Simulation summary

- tetragonal AcCuSi(112) slab [#109]: RPBE E_ads(N) from RPBE -0.92 eV
- YCuIn [P-62m], (11-21) surface: RPBE E_ads(N) from RPBE -1.44 eV